First-principles data

r2SCAN+rVV10 gives N,N-dimethyltrimethylsilylamine on a bare ZrN(100) slab (coverage 0.73 × 10¹⁴ cm⁻², molecular state) a total Bader charge summed over the adsorbate atoms, net of nuclear charge of -0.15 e and an adsorbate-induced work-function shift, Δφ of -0.52 eV.

rev-vdW-DF2 gives Ni(EtCp)2 adsorbed on Ni/Si-terminated NiSi(111) precovered with 7.8 Ni per nm² (A = 1.54 nm²) (remark: an adsorbate's ring lies on the surface, and has nearly left its metal) a q_Bader(ads) of -0.26 e, a ΔWF on adsorption of -0.93 eV and an ω_max of the adsorbate (harmonic) of 3141 cm-1.

rev-vdW-DF2 gives chd adsorbed on Ir(111) precovered with 1.9 hfac per nm² (1.61 nm² cell, chd: 1,3-cyclohexadiene, hfac: hexafluoroacetylacetonate) a q_Bader(ads) of 0.10 e, a ΔWF on adsorption of -0.49 eV and an ω_max of the adsorbate (harmonic) of 3055 cm-1.

rev-vdW-DF2 predicts that NH2NH on Ru(10-15) with 2.4 Me-amd nm⁻² preadsorbed (1.69 nm² cell, Me-amd: N,N'-dimethylacetamidinate) has a q_Bader(ads) of -0.35 e, a ΔWF on adsorption of -0.19 eV and an ω_max of the adsorbate (harmonic) of 3335 cm-1.

rev-vdW-DF2 gives Me-amd adsorbed on Al-terminated Ni2Al3(10-11) (Me-amd: N,N'-dimethylacetamidinate) a q_Bader(ads) of -0.98 e, a ΔΦ_ads at an area of 1.21 nm² per adsorbate of -0.88 eV and an ω_max of the adsorbate (harmonic) of 3078 cm-1.

rev-vdW-DF2 gives the Al(acac) adsorbate on the (100) face of Rh (acac: acetylacetonate) a q_Bader(ads) of 0.81 e, a ΔΦ_ads at an area of 1.16 nm² per adsorbate of -0.48 eV and an ω_max of the adsorbate (harmonic) of 3044 cm-1.

rev-vdW-DF2 gives AlHCp adsorbed on Al/Ru-terminated RuAl(110) (remark: an adsorbate's ring lies on the surface, and has nearly left its metal; some starts fell apart, so it may be short-lived) a q_Bader(ads) of 0.22 e, a ΔΦ_ads at an area of 1.01 nm² per adsorbate of -0.76 eV and an ω_max of the adsorbate (harmonic) of 3083 cm-1.

r2SCAN+rVV10 gives N2 on H-terminated 4H-SiC(0001), all top-layer Si dangling bonds capped by H (coverage 1.02 × 10¹⁴ cm⁻², molecular state) a total Bader charge summed over the adsorbate atoms, net of nuclear charge of -0.01 e and an E_vac(after adsorption) − E_vac(before adsorption) of -0.01 eV.

rev-vdW-DF2 gives surface-bound Ni(CO)2 on aluminum-terminated NiAl(100) a q_Bader(ads) of -1.75 e, a ΔΦ_ads at an area of 1.0 nm² per adsorbate of 0.46 eV and an ω_max of the adsorbate (harmonic) of 1960 cm-1.

rev-vdW-DF2 gives CH3C(O)CHCCH2 adsorbed on Si-terminated IrSi(011) (axes b < a < c) precovered with 2.5 OH per nm² (A = 1.57 nm²) a q_Bader(ads) of -1.27 e, a ΔWF on adsorption of -0.39 eV and an ω_max of the adsorbate (harmonic) of 3079 cm-1.

r2SCAN+rVV10 predicts that SiMe3(NHSiMe3) adsorbed on bare GaAs(110) (coverage 0.74 × 10¹⁴ cm⁻², molecular state) has a total Bader charge summed over the adsorbate atoms, net of nuclear charge of 0.05 e and an E_vac(after adsorption) − E_vac(before adsorption) of -1.00 eV.

rev-vdW-DF2 gives SiH3CH3 adsorbed on Si-terminated Mo3Si(110) precovered with 8.9 Cl per nm² (1.35 nm² cell) a q_Bader(ads) of 0.01 e, a ΔWF on adsorption of 0.01 eV and an ω_max of the adsorbate (harmonic) of 3028 cm-1.